First-principles data

gas-phase reaction AlCl2(NiPr2) → AlCl2(NHiPr) + propene; transition-state theory on r2SCAN-D4//PBE0-D3(BJ) (remark: not checked against measurements); log10 of the first-order rate coefficient at the high-pressure limit, in s⁻¹, at 200 °C: -17.5; log10 of the first-order rate coefficient at the high-pressure limit, in s⁻¹, at 300 °C: -12.1; log10 of the first-order rate coefficient at the high-pressure limit, in s⁻¹, at 400 °C: -8.2
Al(N(CH3)3) adsorbed on Al-terminated Al3Ta(110); rev-vdW-DF2; sum of net atomic Bader charges over the adsorbate: 0.13 e; adsorption-induced work function change at a coverage of one adsorbate per 1.4 nm²: -0.98 eV; highest-frequency harmonic mode of the adsorbate: 3028 cm^-1
alpha-aluminium oxide (#167), N_O-N_O associate, charge -1, spin 1/2, about C1 symmetry, nucleus: Al with 5 O at 1.87 to 1.98 Å and 1 N at 1.88 Å, 1.88 Å from the atom with the most spin; DD-PBE0 on HSE06 geometries; e²qQ/h of ²⁷Al: -6.42 MHz; net unpaired spin inside the atomic Voronoi polyhedron: 0.004 electrons
OH on the Si-terminated (111) surface of C54-phase TiSi₂; rev-vdW-DF2; shortest adsorbate-to-substrate O–Si bond distance: 1.73 Å; shortest adsorbate-to-substrate O–Ti bond distance: 2.26 Å; O–H bond length in the adsorbate: 0.98 Å
amorphous InGaZnO4 (cooled at 270 K/ps), O atom (bonded to 1 In, 1 Ga and 1 Zn; to 2 In, 1 Ga and 1 Zn without the defect; 3.15 Å from the defect) at an O vacancy (charge 0; the missing O was bonded to 1 In, 1 Ga and 1 Zn; nearest metals Zn at 1.3 Å, Ga at 2.0 Å, In at 2.4 Å, Ga at 3.2 Å and Ga at 3.5 Å); LAK on r2SCAN geometries (remark: such values missed their lab check; a learned potential made the glass); electric quadrupole coupling constant C_Q of the O-17 nucleus: 5.29 MHz
SiHCl3 adsorbed on Si-terminated Mo5Si3(110); rev-vdW-DF2 (remark: this method missed its lab check); adsorption energy E_ads (negative = bound): -0.38 eV; formation energy referenced to gas-phase HCl, SiH₄ and H₂: -2.80 eV
adsorbed CH₃Cl on the Ni-terminated (100) surface of δ-Ni₂Si (axis convention b < a < c); r2SCAN+rVV10//rev-vdW-DF2 (remark: the same calculation in rev-vdW-DF2 missed its lab check on binding energies); ΔG of adsorption at 200 °C and a pressure of 10 Pa, harmonic adsorbate model: 0.20 eV; ΔG of adsorption at 300 °C and a pressure of 10 Pa, harmonic adsorbate model: 0.41 eV; ΔG of adsorption at 400 °C and a pressure of 10 Pa, harmonic adsorbate model: 0.62 eV
bare, unpassivated (100) TiN, N atom (bonded to 2 N, and to Ti of the surface) of intact adsorbed benzotriazole, coverage 0.86 per nm²; PBEsol ΔSCF on r2SCAN+rVV10 geometries (remark: its lab check passed, but had no case like this); nitrogen 1s electron binding energy below the Fermi level after calibration against a single experimental peak: 399.89 eV; N 1s relative binding energy (substrate line set to zero): 2.45 eV
α-PbO₂ form of TiO₂ co-doped on the Ti sublattice with 1 Bi and 1 Ta per 8 formula units, lowest arrangement found, stress-free, space group P1; HSE06 on r2SCAN+rVV10 geometries (remark: not checked against measurements; the α-PbO2-type cell is partly reconstructed; the α-PbO2-type cell's phonons weren't tested); theoretical band gap: 3.35 eV
monolayer MoS2, after adsorbing 8.6 O per nm², removal of one surface atom as SO2(g), 1.40 nm² cell; r2SCAN+rVV10 (remark: not checked against measurements; a rebuilt layer, which a real surface needn't reach; an upper bound; its electronic state is in doubt); removal energy of the most easily removed site found, with surface species providing any ligands: 0.33 eV
3-hexyne adsorbed on hydroxylated monoclinic ZrO2(-111), with 4.5 bridging OH per nm², coverage 0.75 per nm², intact; r2SCAN+rVV10; nearest nonbonded approach of adsorbate H to surface Zr: 2.83 Å
the gas-phase dissociative ionization e⁻ + AuMe(CNMe) → Au(CNMe) + CH3⁺ + 2 e⁻, CNMe: methyl isocyanide; ωB97M-V//ωB97X-D3(BJ) (remark: not checked against measurements); thermochemical threshold at 0 K: 13.22 eV
bare Mo(110), reaction [S]* + Mo(CO)6 → [S]Mo(CO)5* + CO at a full inhibitor layer of benzenethiol (bound by PhSH → C6H5* + S* + ½ H2; 2.0 per nm²), 1.54 nm² cell, gas at 10 Pa; transition-state theory on r2SCAN+rVV10 (remark: not checked against measurements; an unconfirmed saddle; with estimated vibrations); log10(r_net / s⁻¹) per site at 150 °C, competing reactions neglected: -2.0; log10(r_net / s⁻¹) per site at 250 °C, competing reactions neglected: -2.3; log10(r_net / s⁻¹) per site at 350 °C, competing reactions neglected: -2.5
breaking of the germanium-germanium bond in Ge(OH)₃-GeH₃ (a molecular model of germanium) by the OH⁻ ion in water, 3 further explicit waters, etchant at 1 mol/L, associative path; ωB97M-V/SMD//B3LYP-D4 (remark: this method missed its lab check; the change with temperature is unreliable; ωB97M-V's barriers for Ge and SiGe are far above those from measured etch rates); activation free energy at 80 °C (largest rise from the reactants or any earlier minimum): 89.0 kJ mol⁻¹; log10 of the Eyring rate constant per bond (s⁻¹) at 80 °C and 1 M etchant: -0.3
lone iridium atom on a free-standing one-layer 1H-WSe₂ membrane with a small pore of two neighbouring missing Se columns, at its deepest site; r2SCAN+rVV10; out-of-plane distance from the center plane of the sheet: 0.57 Å; Bader partial charge of iridium: -0.81 e; Hirshfeld magnetic moment of Ir: 0.05 μB; total spin moment M_tot: 1 μB; shortest Ir-W distance: 2.34 Å; shortest Ir-Se distance: 2.73 Å
As-site-doped GaAs (F-43m) with 8.1×10²⁰ S atoms per cm³ (3.7% of that sublattice), periodic array of neutral dopants, at the undoped r2SCAN lattice; r2SCAN (remark: rough, as the carriers share unlike valleys); ⟨Δa/a⟩ expected on full cell relaxation: 0.116 %; lattice strain Δa/a0 normalised by the number of dopant atoms per unit volume: 1.43 Å^3